First-principles data

Formula, Space group, Case, Functional, Result, experiment
tetragonal SrTiO₃, "P4mm, no. 99", under an applied pressure of 20 GPa, DFT (PBEsol), lowest Γ-point phonon frequency excluding acoustic modes (imaginary reported as negative) 145.5 1/cm; mean high-frequency relative permittivity 6.259; long-wavelength refractive index n_∞ averaged over polarisation directions 2.502; birefringence Δn (n_e − n_o) 0.000, "SrTiO3 (Pm-3m) at ambient pressure: electronic permittivity = 6.2 (square of refractive index), refractive index = 2.49; SrTiO3 (phase not stated) at ambient pressure: size of the birefringence = 0.001 (single crystal, 99% 18O-substituted, ferroelectric, approximate low-temperature maximum, zero field, rotating analyzer)"
orthorhombic ordered Hf₀.₂₅Zr₀.₇₅S₂, "Pmm2, no. 25", -, DFT (PBE), lowest Γ-point phonon frequency excluding acoustic modes (imaginary reported as negative) -66.74 1/cm, -
orthorhombic InTlTe, "Pnma, no. 62", at the lattice parameters of AgTlTe, DFT (PBEsol), lowest Γ-point phonon frequency excluding acoustic modes (imaginary reported as negative) -27.88 1/cm, -
trigonal Ti₃CN₂, "P3̄m1, no. 164", "biaxially strained by +1.5% in the (0001) plane, cell otherwise fixed", GFN1-xTB (tight binding), lowest Γ-point phonon frequency excluding acoustic modes (imaginary reported as negative) 112.9 1/cm, -
orthorhombic SiCO₄, "Cmmm, no. 65", -, PBE+D3(BJ), lowest Γ-point phonon frequency excluding acoustic modes (imaginary reported as negative) -719.1 1/cm, -
MgCdZn2S4, P3m1, -, DFT (PBEsol), lowest Γ-point phonon frequency excluding acoustic modes (imaginary reported as negative) 38.01 1/cm; mean high-frequency relative permittivity 5.532; long-wavelength refractive index n_∞ averaged over polarisation directions 2.352, -
tetragonal ordered Hg₀.₅Zn₀.₅Te, "P4̄m2, no. 115", at the lattice parameters of CdZnTe₂, revPBE+D3(BJ), lowest Γ-point phonon frequency excluding acoustic modes (imaginary reported as negative) 16.21 1/cm, -
ZnGeTi2O6, R3, -, DFT (PBE), lowest Γ-point phonon frequency excluding acoustic modes (imaginary reported as negative) 72.86 1/cm, -
tetragonal MnCoPd₃Cu₃, "P4̄m2, no. 115", -, SevenNet-l3i5 (machine-learned potential), lowest Γ-point phonon frequency excluding acoustic modes (imaginary reported as negative) 77.15 1/cm, -
hexagonal Mg₂PCl, "P6̄m2, no. 187", -, PET-MAD-S 1.6 (machine-learned potential), lowest Γ-point phonon frequency excluding acoustic modes (imaginary reported as negative) 78.85 1/cm, -
WC-type MoN, "P6̄m2, no. 187", -, DFT (LDA), lowest Γ-point phonon frequency excluding acoustic modes (imaginary reported as negative) 515.1 1/cm, -
Al8C5, R-3m, -, SevenNet-l3i5 (machine-learned potential), lowest Γ-point phonon frequency excluding acoustic modes (imaginary reported as negative) -140.2 1/cm, -
2H-WSe₂, -, -, rev-vdW-DF2, lowest Γ-point phonon frequency excluding acoustic modes (imaginary reported as negative) 22.33 1/cm, -
LaB6, Pm-3m, at 6 GPa, DFT (PBEsol), lowest Γ-point phonon frequency excluding acoustic modes (imaginary reported as negative) 199.4 1/cm, -
cubic Tl₂YAuCl₆, "Fm3̄m, no. 225", -, PET-MAD-S 1.6 (machine-learned potential), lowest Γ-point phonon frequency excluding acoustic modes (imaginary reported as negative) -69.18 1/cm, -
trigonal ordered Si₀.₅Ge₀.₅, "P3̄m1, no. 164", "biaxially strained by +2.4% in the (0001) plane, cell otherwise fixed", Tersoff (force field), lowest Γ-point phonon frequency excluding acoustic modes (imaginary reported as negative) 83.45 1/cm, -
tetragonal NbRu, "P4/mmm, no. 123", -, SevenNet-0 (machine-learned potential), lowest Γ-point phonon frequency excluding acoustic modes (imaginary reported as negative) -38.15 1/cm, -
monoclinic TiC₂O₆, "C2, no. 5", -, DFT (PBEsol), lowest Γ-point phonon frequency excluding acoustic modes (imaginary reported as negative) 104.2 1/cm; mean high-frequency relative permittivity 4.060, -
orthorhombic YNbO₄, "Cmmm, no. 65", -, DFT (PBE), lowest Γ-point phonon frequency excluding acoustic modes (imaginary reported as negative) -213.0 1/cm, -
ZrTe₂, -, "two-dimensional (2D) nanosheet, biaxial in-plane strain ε = -1.5%", DFT (PBEsol), lowest Γ-point phonon frequency excluding acoustic modes (imaginary reported as negative) 97.00 1/cm, -
orthorhombic TiTa, "Cmmm, no. 65", -, EAM (force field), lowest Γ-point phonon frequency excluding acoustic modes (imaginary reported as negative) 73.65 1/cm, -
GaAlSb2, R3m, -, DFT (PBEsol), lowest Γ-point phonon frequency excluding acoustic modes (imaginary reported as negative) 43.76 1/cm, -
hexagonal Cd₃Y₂In₃, "P6̄m2, no. 187", -, PET-OMat-S (machine-learned potential), lowest Γ-point phonon frequency excluding acoustic modes (imaginary reported as negative) -47.75 1/cm, -
tetragonal NbCuCo₂, "P4/mmm, no. 123", -, DFT (PBEsol), lowest Γ-point phonon frequency excluding acoustic modes (imaginary reported as negative) 157.1 1/cm, -